First-principles data

r²SCAN+rVV10 run on otherwise H-covered Si(110), band of the antisymmetric C-H stretch of CH3 bonded to Si (2 modes per cell) at the reacting site before the step SiH2CH3* → SiH* + CH4(g) (at two bonded surface atoms (Si-SiH2CH3 and Si-H)), 1.3 nm² cell finished: harmonic wavenumber of the band's lowest mode = 3108 cm-1, harmonic wavenumber of the band's highest mode = 3118 cm-1
r²SCAN+rVV10 run on (101)-oriented alpha-cristobalite SiO2 with 4.9 Q3 Si-OH surface sites per nm², band of the bend of OH bonded to Si (mixed with the motion of the slab's own bonds; Si-O stretch of OH bonded to Si; 2 modes per cell) at the reacting site before the step O-H* + Hf(NEtMe)4 → O-Hf(NEtMe)3* + HNEtMe, 1.6 nm² cell (remark: such values missed their lab check in r2SCAN+rVV10) finished: harmonic wavenumber of the band's lowest mode = 957 cm-1, harmonic wavenumber of the band's highest mode = 983 cm-1